DFT results

Within r2SCAN, Ba2SrO3 (space group Immm) is found to have an electron effective mass along a of 0.39 m0, a c-axis electron effective mass of 0.45 m0 and an electron effective mass along b of 1.0 m0.
Within r2SCAN+rVV10, tetragonal Li2BaSiSe4 (space group I-42m) is found to have an electron mass m* in the basal (ab) plane of 0.44 m0 and a c-axis electron effective mass of 0.35 m0.